DFT results

[HISS] oxygen interstitial close to the amorphous HfO₂/amorphous InGa₃Zn₂O₈ interface, 3.4 Å into the amorphous HfO2 from interface 2, bonded to 2 Hf + 1 O at charge +2, bonded to 3 Hf at charge -2 (remark: one site in one model; a metastable level in HSE06; the defect moves or rebonds away from this site; its depth differs with its charge; the same calculation in HSE06 missed its lab check): defect level (0/-1) above EV of a-InGa₃Zn₂O₈ = 2.23 eV, defect level (0/-2) above EV of a-InGa₃Zn₂O₈ = 1.99 eV, defect level (-1/-2) above EV of a-InGa₃Zn₂O₈ = 1.75 eV